First-principles data

Al$_{6}$P$_{2}$AsSb$_{3}$ (P3m1) (under biaxial strain of +3% in the (11$\bar{2}$0) plane) was studied in r²SCAN+D3(BJ), where its volume equals 25.9 Å³ per atom.
Within WC, Cu2ScAlO4 (R-3m) (2 + 2 superlattice) (remark: doubtful: it includes the strain energy of another functional's geometry) is found to have an energy of formation of -2.25 eV per atom.